Calculated properties

With rev-vdW-DF2, we obtain for CH3NCH* on Al-terminated NiAl(100) a shortest bond from adsorbate C to surface Al of 2.04 Å, a shortest bond from adsorbate N to surface Al of 2.00 Å, a C-H bond length within the adsorbate of 1.10 Å and a longest C-N bond length within the adsorbate of 1.53 Å.